Simulation summary

Crystal, Space group, Theory, Remark, Result
MgPbTi2O6, Pmm2, MACE-MPA-0 (machine-learned potential), without LO-TO splitting, highest optical phonon frequency at Γ 808 cm⁻¹
Cd6Zn2SSe7, P3m1, r2SCAN+SOC, -, volume per atom 26.8 Å3/atom